formula & symmetry & case & method & result \\
\hline
Cs$_{2}$RhF$_{4}$Cl$_{2}$ & I4/mmm & (100) slab, 6.9 Å slab & WC & largest local magnetic moment (spin contribution) 0.671 μB \\
KLaO$_{2}$ & P6$_{3}$/mmc & Au dopant on a K site, sublattice concentration 1/8 & MACE-MPA-0+D3(BJ) (machine-learned potential) & substitution energy 3.10 eV \\
MnRhCoGe & F$\bar{4}$3m & Ga dopant on a Co site, with 25% gallium & DFT (r2SCAN) & length of lattice vector a 5.966 Å; mean distance between the dopant and its 8 nearest neighbours 2.643 Å; change in average atomic volume 3.738 % \\
FeCoPdNi & P4mm & (110) slab, 3.6 Å slab & hybrid DFT (HSE06) & DOS near E$_{F}$ (about ±0.2 eV) 0.215 states/eV per atom; largest local magnetic moment (spin contribution) 3.457 μB \\
InGaSe$_{2}$ & P3m1 & nanosheet, layer count 2 & r2SCAN+D3(BJ) & E$_{vac}$ − E$_{VBM}$ 5.94 eV \\
MgZnTe$_{2}$ & Pnma & (001) slab, 11.5 Å slab & hybrid DFT (HSE06) & computed energy gap 2.59 eV \\
Ba$_{2}$FeWO$_{6}$ double perovskite & Fm$\bar{3}$m & Al dopant on a Fe site, sublattice concentration 1/4 & r2SCAN+rVV10 & DOS near E$_{F}$ (about ±0.4 eV) 0.135 states/eV per atom; spin polarisation in the vicinity of the Fermi level -97.21 %; net magnetic moment of the simulation cell (spin only) 11 μB; largest local magnetic moment (spin contribution) 3.642 μB \\
CsKS & P4/nmm & (100) slab, 15.1 Å slab & hybrid DFT (HSE06) & computed direct gap E$_{g}$,dir 2.561 eV \\